At the r2SCAN+rVV10 level, RbGaAl2Te5 [Cm] (remark: without LO-TO splitting) shows a highest Γ-point phonon frequency of 372 cm⁻¹.